DFT results

When the reaction SiMe2(nOct)(NMe2) → SiMe2(nOct)* + NMe2* (SiMe2(nOct)(NMe2) = (dimethylamino)dimethyl(octyl)silane) on amorphous HfO2 with 6.7×10¹⁴ OH/cm² (2.39 nm² cell, gas at 10 Pa) is calculated with transition-state theory on rev-vdW-DF2//r2SCAN+rVV10 (remark: this method missed its lab check on sticking probabilities; includes a rearrangement of the surface; one patch of a glass that a learned potential made; other bonds change too; the product can fall back, so it assumes a further step that takes 1 s; with estimated vibrations), the log10 of the net rate per site in s⁻¹, ignoring competing reactions (150 °C) is -14.1, the log10 of the net rate per site in s⁻¹, ignoring competing reactions (250 °C) is -13.8, the log10 of the net rate per site in s⁻¹, ignoring competing reactions (350 °C) is -14.7 and the log10 of the net rate per site in s⁻¹, ignoring competing reactions (450 °C) is -15.3.